[PET-OMat-S (machine-learned potential)] CuAgMgSiSe2Te2 in C2: E_form = -0.4 eV/atom
[r²SCAN] Sr2Mg2ZnHg3Si4 in P1 (remark: doubtful): E_form = -0.2 eV/atom
[MACE-MPA-0 (machine-learned potential)] TaWN in P4/nmm: E_form = -0.7 eV/atom
[LDA] intermetallic Pt5Ni4Cu in P4/mmm (remark: doubtful): E_form = -0.1 eV/atom